DFT results

AgPdZnSi2 (space group C2, #5) was studied in DFT-LDA (remark: doubtful: it includes the strain energy of another functional's geometry), where its mixing enthalpy with respect to C2/m Pd2ZnSi2 and C2/m Ag2ZnSi2 equals -3.401 meV atom⁻¹.